{"formula": "P63mc 4H-SiC with 2.08% As occupancy of the C sublattice (1.0×10²¹ cm⁻³)", "case": "periodic neutral impurity centers of 3m symmetry, hexagonal site with a first shell of 4 Si, pristine r2SCAN lattice vectors, non-SOC calculation", "xc": "r²SCAN", "remark": "the same calculation in HSE06 missed its lab check; another form is close in energy, and other methods may prefer it", "optical effective mass along the c axis (undoped host, rigid bands, same electron concentration) [m_e]": 0.613, "conductivity effective mass perpendicular to c (pristine host, rigid-band model, same electron density) [m_e]": 0.374}
{"formula": "GaN in the P63mc structure containing 6.1×10²⁰ sulfur impurities per cubic centimeter on 1.39% of the nitrogen lattice positions", "case": "periodically doped with neutral impurities, r2SCAN cell parameters from before doping, excluding SOC", "xc": "TASK on r2SCAN geometries", "remark": "the same calculation in HSE06 missed its lab check", "optical effective mass along the c axis (undoped host, rigid bands, same electron concentration) [m_e]": 0.333, "conductivity effective mass perpendicular to c (pristine host, rigid-band model, same electron density) [m_e]": 0.379}
{"formula": "Al-doped Si3Ge (P-4m2, 2.08% of Ge sites substituted, 2.5×10²⁰ cm⁻³)", "case": "ordered alloy, periodic dopants in charge state q = 0, undoped lattice parameters from r2SCAN, w/o SOC", "xc": "TASK on r2SCAN geometries", "remark": "the same calculation in HSE06 missed its lab check", "optical effective mass along c of the undoped host in the rigid-band approximation at the same hole concentration [m_e]": 0.284, "optical effective mass in the plane normal to c of the pure host with the Fermi level rigidly shifted to give the same hole density [m_e]": 0.287}
{"formula": "2H-MoS2 (P63/mmc) with Nb on 4.17% of the Mo sites (7.7×10²⁰ cm⁻³)", "case": "bulk layered crystal, periodic array of neutral dopants, at the undoped r2SCAN+rVV10 lattice, no spin-orbit coupling", "xc": "HSE06 on r2SCAN+rVV10 geometries", "remark": "this method missed its lab check", "optical effective mass along c of the undoped host in the rigid-band approximation at the same hole concentration [m_e]": 0.991, "optical effective mass in the plane normal to c of the pure host with the Fermi level rigidly shifted to give the same hole density [m_e]": 0.732}
{"formula": "Si3Ge (P-4m2) with Te on 2.08% of the Si sites (7.5×10²⁰ cm⁻³)", "case": "ordered alloy, periodic array of neutral dopants, site beside 2 Si and 2 Ge, at the undoped r2SCAN lattice, site symmetry mm2, no spin-orbit coupling", "xc": "TASK on r2SCAN geometries", "remark": "the same calculation in HSE06 missed its lab check; another form is close in energy, and other methods may prefer it", "optical effective mass along the c axis (undoped host, rigid bands, same electron concentration) [m_e]": 0.487, "conductivity effective mass perpendicular to c (pristine host, rigid-band model, same electron density) [m_e]": 0.438}
{"formula": "ZnO (hexagonal, P63mc) with 2.78% I occupancy on the O site (1.2×10²¹ cm⁻³)", "case": "periodically doped with neutral impurities, r2SCAN cell parameters from before doping, excluding SOC", "xc": "LAK on r2SCAN geometries", "remark": "the same calculation in HSE06 missed its lab check", "optical effective mass along the c axis (undoped host, rigid bands, same electron concentration) [m_e]": 0.458, "conductivity effective mass perpendicular to c (pristine host, rigid-band model, same electron density) [m_e]": 0.475}
{"formula": "Sb-doped Si3Ge (P-4m2, 3.12% of Ge sites substituted, 3.8×10²⁰ cm⁻³)", "case": "ordered alloy, periodic dopants in charge state q = 0, undoped lattice parameters from r2SCAN, w/o SOC", "xc": "LAK on r2SCAN geometries", "remark": "the same calculation in HSE06 missed its lab check", "optical effective mass along the c axis (undoped host, rigid bands, same electron concentration) [m_e]": 0.368, "conductivity effective mass perpendicular to c (pristine host, rigid-band model, same electron density) [m_e]": 0.487}
{"formula": "Al-doped Si3Ge (P-4m2, 1.56% of Ge sites substituted, 1.9×10²⁰ cm⁻³)", "case": "ordered alloy, periodic dopants in charge state q = 0, undoped lattice parameters from r2SCAN, w/o SOC", "xc": "r²SCAN", "remark": "the same calculation in HSE06 missed its lab check", "optical effective mass along c of the undoped host in the rigid-band approximation at the same hole concentration [m_e]": 0.312, "optical effective mass in the plane normal to c of the pure host with the Fermi level rigidly shifted to give the same hole density [m_e]": 0.317}
{"formula": "GaN in the P63mc structure containing 6.1×10²⁰ silicon impurities per cubic centimeter on 1.39% of the gallium lattice positions", "case": "periodically doped with neutral impurities, r2SCAN cell parameters from before doping, excluding SOC", "xc": "TASK on r2SCAN geometries", "remark": "the same calculation in HSE06 missed its lab check", "optical effective mass along the c axis (undoped host, rigid bands, same electron concentration) [m_e]": 0.333, "conductivity effective mass perpendicular to c (pristine host, rigid-band model, same electron density) [m_e]": 0.379}
{"formula": "ZnO (hexagonal, P63mc) with 2.78% La occupancy on the Zn site (1.2×10²¹ cm⁻³)", "case": "periodically doped with neutral impurities, r2SCAN cell parameters from before doping, excluding SOC", "xc": "r²SCAN", "remark": "the same calculation in HSE06 missed its lab check", "optical effective mass along the c axis (undoped host, rigid bands, same electron concentration) [m_e]": 0.457, "conductivity effective mass perpendicular to c (pristine host, rigid-band model, same electron density) [m_e]": 0.477}
{"formula": "S-site-doped 2H-WS2 (P63/mmc) with an atomic ratio P/(S + P) of 2.08% (7.7×10²⁰ cm⁻³)", "case": "bulk layered host at its undoped r2SCAN+rVV10 lattice constants, regularly spaced neutral dopants, without spin-orbit effects", "xc": "TASK on r2SCAN+rVV10 geometries", "remark": "the same calculation in HSE06 missed its lab check", "optical effective mass along c of the undoped host in the rigid-band approximation at the same hole concentration [m_e]": 0.923, "optical effective mass in the plane normal to c of the pure host with the Fermi level rigidly shifted to give the same hole density [m_e]": 0.698}
{"formula": "ZnO (P63mc) with H on 2.08% of the O sites (8.8×10²⁰ cm⁻³)", "case": "periodic array of neutral dopants, at the undoped r2SCAN lattice, site symmetry 3m, no spin-orbit coupling", "xc": "TASK on r2SCAN geometries", "remark": "the same calculation in HSE06 missed its lab check; another form is close in energy, and other methods may prefer it", "optical effective mass along the c axis (undoped host, rigid bands, same electron concentration) [m_e]": 0.420, "conductivity effective mass perpendicular to c (pristine host, rigid-band model, same electron density) [m_e]": 0.439}